Within HSE06 with spin-orbit coupling, LiCa5BiS2F10 (space group I4mm) is found to have a band gap with spin-orbit coupling in HSE06 of 0.56 eV, a spin splitting at the valence edge in HSE06 of 286 meV, a linear coefficient of the valence edge's spin splitting in HSE06 of 4.61 eV Å, a share of Rashba's pattern in the valence edge's spins in HSE06 of 99 %, a share of the valence edge's spins on one axis in HSE06 of 61 % and an overall share of the valence edge's spins on one axis in HSE06 of 50 %.

Within r2SCAN meta-GGA, Bi4Pt4O13 (space group F-43m) is found to have a net moment of 0.00 μB per atom.